* gas-phase addition MoO2(acac)2 + HCl → MoO(acac)2(OH)Cl, acac: acetylacetonate: ωB97X-D3(BJ) Hirshfeld charge of Mo in the first reactant 0.93 e, second reactant's reacting H–Cl bond length 1.28 Å, H-Cl Mayer BO (reacting bond, reactant 2) 0.99
* gas-phase reaction MoOF4 + Si(OH)(OSiH3)3 → Mo(OSi(OSiH3)3)(OH)F4, second reactant: a molecular model of a lone silanol; surface modeled: silica: ωB97X-D3(BJ) Hirshfeld charge of Mo in the first reactant 1.13 e, second reactant's reacting H–O bond length 0.96 Å, H-O Mayer BO (reacting bond, reactant 2) 0.93
* gas-phase oxidative addition MoCp2 + CH4 → MoH(CH3)Cp2: ωB97X-D3(BJ) Hirshfeld charge of Mo in the first reactant 0.36 e, second reactant's reacting C–H bond length 1.10 Å, C-H Mayer BO (reacting bond, reactant 2) 1.00, Hirshfeld charge on C in the second reactant -0.17 e
* bimolecular gas-phase addition step CH<sub>3</sub>OH + MoO<sub>2</sub>Cl<sub>2</sub> → MoO(CH<sub>3</sub>O)(OH)Cl<sub>2</sub>: ωB97X-D3(BJ) Hirshfeld charge of Mo in the first reactant 0.89 e, second reactant's reacting H–O bond length 0.96 Å, H-O Mayer BO (reacting bond, reactant 2) 0.98
* gas-phase reaction Mo(CO)5 + Si(OH)2(OSiH3)2 → MoH(OSi(OH)(OSiH3)2)(CO)5, second reactant: a molecular model of a geminal silanol; surface modeled: silica: ωB97X-D3(BJ) Hirshfeld charge of Mo in the first reactant 0.27 e, second reactant's reacting H–O bond length 0.96 Å, H-O Mayer BO (reacting bond, reactant 2) 0.93
* gas-phase oxidative addition MoCp(CO)(NO) + CH4 → MoH(CH3)Cp(CO)(NO): ωB97X-V Hirshfeld charge of Mo in the first reactant 0.43 e
* gas-phase reaction of Mo(CO)5 with HI giving the oxidative-addition product MoHI(CO)5: ωB97X-D3(BJ) Hirshfeld charge of Mo in the first reactant 0.27 e, second reactant's reacting I–H bond length 1.61 Å, I-H Mayer BO (reacting bond, reactant 2) 0.99, Hirshfeld charge on I in the second reactant -0.06 e
* gas-phase reaction MoOF4 + SiCl(OSiH3)3 → Mo(OSi(OSiH3)3)ClF4, second reactant: a molecular model of a chloride; surface modeled: silica: ωB97X-D3(BJ) Hirshfeld charge of Mo in the first reactant 1.13 e, second reactant's reacting Si–Cl bond length 2.06 Å, Si-Cl Mayer BO (reacting bond, reactant 2) 1.12, q(Si) (Hirshfeld, reacting atom of reactant 2) 0.57 e
* gas-phase reaction MoOCl4 + Si(OH)(OSiH3)3 → Mo(OSi(OSiH3)3)(OH)Cl4, second reactant: a molecular model of a lone silanol; surface modeled: silica: ωB97X-D3(BJ) Hirshfeld charge of Mo in the first reactant 0.82 e, second reactant's reacting H–O bond length 0.96 Å, H-O Mayer BO (reacting bond, reactant 2) 0.93
* bimolecular gas-phase addition step SiH<sub>4</sub> + MoO<sub>2</sub>Br<sub>2</sub> → MoO(SiH<sub>3</sub>)(OH)Br<sub>2</sub>: ωB97X-D3(BJ) Hirshfeld charge of Mo in the first reactant 0.83 e, second reactant's reacting H–Si bond length 1.48 Å, H-Si Mayer BO (reacting bond, reactant 2) 0.96
* gas-phase reaction MoO2Br2 + HOSiH2OSiH2OH → MoO(OSiH2OSiH2OH)(OH)Br2, second reactant: a molecular model of a pair of neighbouring silanols; surface modeled: silica: ωB97X-D3(BJ) Hirshfeld charge of Mo in the first reactant 0.83 e, second reactant's reacting H–O bond length 0.97 Å, H-O Mayer BO (reacting bond, reactant 2) 0.93
* the gas-phase reaction MoCp2 + Si(NH2)4 → MoH(NHSi(NH2)3)Cp2, second reactant: a molecular model of an amino group; surface modeled: silicon nitride: ωB97X-D3(BJ) Hirshfeld charge of Mo in the first reactant 0.36 e, second reactant's reacting H–N bond length 1.01 Å, H-N Mayer BO (reacting bond, reactant 2) 0.95